DFT results

Formula & Symmetry & System & Theory & Remark & Effective mass of electrons [m₀] \\
\hline
monoclinic C$_{14}$H$_{12}$F$_4$Br$_2$N$_2$ & P2$_1$/c, #14 & - & r2SCAN+D4 & doubtful: the result may owe much to the strain of another method's geometry & 4.43 \\
AlB3N4 & Amm2 & - & N12 & - & 0.65 \\
triclinic C$_6$H$_{12}$Se$_2$ & P$\bar{1}$, #2 & at 0.5 GPa & r2SCAN+D3(BJ)-ATM & - & 2.48 \\
rhombohedral GaNaO$_2$ & R$\bar{3}$m, #166 & - & DFT-HSE06 & - & 0.32 \\